Calculated properties

r²SCAN+rVV10 run on Pt4Hf3S14 (P-3) finished: mass density = 6.38 g cm⁻³, cohesive energy = 5.16 eV/atom
r²SCAN+rVV10 run on NF3 (P2_13) finished: mass density = 2.12 g cm⁻³, cohesive energy = 2.43 eV/atom
r2SCAN run on GaAlO3 (Pna2_1) finished: mass density = 5.00 g cm⁻³, energy above the lowest-energy combination of other phases = 27 meV/atom, cohesive energy = 5.66 eV/atom
r2SCAN run on GeSiSe4 (I-4) finished: mass density = 4.22 g cm⁻³, energy above the lowest-energy combination of other phases = 7 meV/atom, cohesive energy = 3.52 eV/atom
r2SCAN run on MnAlSi (I4mm) finished: mass density = 5.13 g cm⁻³, energy above the lowest-energy combination of other phases = 30 meV/atom, cohesive energy = 4.12 eV/atom
r²SCAN+rVV10 run on InAl4As5 (C222_1) finished: mass density = 4.19 g cm⁻³, energy above the lowest-energy combination of other phases = 4 meV/atom, cohesive energy = 3.85 eV/atom
r²SCAN+rVV10 run on Ba2PrAsS2 (I4/mmm) finished: mass density = 4.98 g cm⁻³, energy above the lowest-energy combination of other phases = 71 meV/atom
r²SCAN+rVV10 run on Rb2CdGeTe4 (I-42m) finished: mass density = 5.17 g cm⁻³, energy above the lowest-energy combination of other phases = -28 meV/atom, cohesive energy = 2.87 eV/atom
r²SCAN+rVV10 run on NaCd2AlTe4 (Pmn2_1) finished: mass density = 4.75 g cm⁻³, energy above the lowest-energy combination of other phases = 21 meV/atom, cohesive energy = 2.84 eV/atom
r2SCAN run on TaNiB2 (Pnma) finished: mass density = 11.46 g cm⁻³, energy above the lowest-energy combination of other phases = -49 meV/atom, cohesive energy = 6.92 eV/atom, density of states at the Fermi energy = 0.21 per eV per atom [measured: TaNiB2 (phase not stated): density 10.1 g/cm³]
r²SCAN+U run on Sr3Cu4O8 (Ibam) finished: mass density = 5.21 g cm⁻³, energy above the lowest-energy combination of other phases = -17 meV/atom
r²SCAN+rVV10 run on Mo2Tc (P-3m1) finished: mass density = 10.63 g cm⁻³, energy above the lowest-energy combination of other phases = 63 meV/atom, cohesive energy = 6.16 eV/atom, density of states at the Fermi energy = 0.93 per eV per atom